A freestanding sheet of BiSb3Se2Te4 (Cm, monoclinic) (thickness 1 layer) was studied in PBE+D3(BJ), where its mean distance to the nearest neighbour equals 2.981 Å, its height between the outermost atoms equals 7.152 Å, its lattice constant a equals 4.189 Å and its lattice constant b equals 7.265 Å. A film, in (001) orientation, of AuCu5 (~13 Å thick ({111} of the parent cubic lattice), outermost Cu replaced by Mg) was studied in DFT-PBE, where its mean distance to the nearest neighbour equals 2.603 Å, its height between the outermost atoms equals 13.46 Å and its distance from a replaced site to the nearest atom of the rest of the film equals 2.702 Å.